{"formula": "NaV2O5", "sg": "Cmcm", "xc": "r2SCAN+rVV10", "largest spin moment on one atom [μB]": 0.582}